Simulation summary

r²SCAN gives the (110) face of TiTa<sub>4</sub>Mo<sub>5</sub> [P4/mmm] (6.8 Å thick film) a theoretical bandgap energy of 0.00 eV.

HSE06 predicts that MnBeSe2 [P-4m2] has an average volume per atom of 21.3 Å^3/atom.